Simulation summary

Crystal	Symmetry	System	Method	Remark	Result	measured
α-MoO3	Pnma	Mn substituting for Mo, 25% Mn	PBEsol+DMFT	-	maximum dynamically screened moment of a d shell in the paramagnetic state 0.762 μ_B; highest instantaneous on-site magnetic moment of the d electrons 1.914 μ_B	-
Ag₃CuIn₃ (0001) surface	P6₃/mmc, no. 194	11.2 Å thick layer	r2SCAN	-	electronic density of states near the Fermi level (within about 0.2 eV) 0.384 states/eV per atom	-
MgLaPd₂Zn	I4̄m2, no. 119	-	r2SCAN	-	volume 20.2 A^3/atom	-
face-centered cubic Ag (311) surface	-	4.9 Å thick layer	PBEsol+D3(BJ)	doubtful: it includes the strain energy of another functional's geometry	surface energy γ 1.76 J/m²	Ag (Fm-3m): mean surface energy 1.14 J/m²
NbCoP	P6̄2m, no. 189	-	HSE06	doubtful: it includes the strain energy of another functional's geometry	formation energy from the elements -0.73 eV per atom	-
Pt₂AgB (100) surface	P2₁/m, no. 11	11.2 Å thick layer	AM05	doubtful: it includes the strain energy of another functional's geometry	surface energy γ 1.74 J/m²	-
MoSi₂ (001) surface	Pnma, no. 62	4.2 Å thick layer	PBEsol+DMFT	-	calculated electronic band gap 0.00 eV	-
Hf4GeSi	P4/mcc	Zr substituting for Hf, 1 in 16	optPBE-vdW	doubtful: it includes the strain energy of another functional's geometry	ΔE_sub -0.11 eV	-
V₄MoIr₅ (110) surface	P4/mmm, no. 123	7.7 Å thick layer	r2SCAN+SOC	-	WF 4.87 eV	-
ZrSe₂	P6₃/mmc, no. 194	Se-site I (site 2 of 2), 1 of 24 replaced	MACE-MPA-0+D3(BJ) (machine-learned potential)	-	ΔE_sub -0.48 eV	-
Ba2HfOS3	Immm	-	MACE-MPA-0 (machine-learned potential)	-	formation energy from the elements -2.30 eV per atom	-
Eu₅Pd₂	C2/c, no. 15	-	PBEsol	-	volume 29.5 A^3/atom	-
TaTi₄C₅ (001) surface	I4/m, no. 87	6.5 Å thick layer	HSE06	-	electronic density of states near the Fermi level (within about 0.2 eV) 0.140 states/eV per atom	-
Pd2Ni2Zn3	R-3m	-	PBEsol	without LO-TO splitting	top zone-centre optical mode 233 1/cm	-
CaIn₂Bi₂ (0001) surface	P6₃/mmc, no. 194	9.2 Å thick layer	PBEsol	-	surface energy γ 0.56 J/m²	-
HfNbN₂	P6̄m2, no. 187	N-site P (next to 3 Hf and 3 Nb), 1 of 24 replaced	optB88-vdW	-	electronic density of states near the Fermi level (within about 0.4 eV) 0.308 states/eV per atom	-
1T-HfSe2	P-3m1	sheet, 2 layers	PBE0@PBE	-	calculated electronic band gap 2.03 eV	bulk HfSe2 (P-3m1): band gap 1.1 eV
Cu2HgIn2S5	Cm	-	TM	-	calculated electronic band gap 0.00 eV	-
InGa₂AlO₆ (001) surface	C2/c, no. 15	7.8 Å thick layer	r2SCAN	-	valence band maximum below the vacuum level 6.52 eV	-
CuGaSi₂O₆	R3, no. 146	-	r2SCAN	-	formation energy from the elements -2.20 eV per atom	-
fcc Ir (311) surface	-	6.9 Å thick layer	LDA	-	electronic density of states near the Fermi level (within about 0.2 eV) 1.300 states/eV per atom	-
BaPtIn₃ (100) surface	I4mm, no. 107	4.8 Å thick layer	PBEsol	-	surface energy γ 0.77 J/m²	-
Fe₆Ga₂Al (100) surface	C2/m, no. 12	3.9 Å thick layer	r2SCAN+rVV10	-	maximum spin magnetic moment on a single atom 3.208 μ_B	-
CaGa₄ (100) surface	I4/mmm, no. 139	13.0 Å thick layer	r2SCAN	-	WF 3.94 eV	-